[HSE06 ΔSCF on r2SCAN+rVV10 geometries] H–Si(100)(2×1) with one Si–H bond per dimer atom: Si 2p3/2 core-level binding energy of an interior atom about 4 Å below the surface (relative to vacuum, calibrated against one experimental peak) = 103.91 eV
[PBEsol ΔSCF on r2SCAN+rVV10 geometries] OH-terminated amorphous SiO2 (4.1 OH nm⁻²), surface Si atom (bonded to 3 O, and to O of the adsorbate; 1.8 Å below the adsorbate-free surface's top heavy atom) beside the adsorbed product of the step OH* + CF3COOH → O2CCF3* + H2O, coverage 0.69 × 10¹⁴ cm⁻² (remark: its lab check passed, but had no case like this; one small patch, and a learned potential made the glass; the surface is metastable, as it has a lower form; the product may have lower forms): E_B(Si 2p3/2) (adsorbate-free surface E_vac = 0, calibrated to one experimental line) = 109.04 eV, binding energy offset of the silicon 2p3/2 photoemission peak from the substrate's own peak = 0.45 eV